{"formula": "CoNi2Sn4", "sg": "C2/m, monoclinic", "xc": "HSE06", "computed band gap [eV]": 0.00}
{"formula": "Ti2Rh9Cu", "sg": "P4/mmm, tetragonal", "case": "neutral point defect V_Cu, 48-atom cell", "xc": "HSE06", "density of states within about 0.4 eV of the Fermi level [states/eV per atom]": 0.581}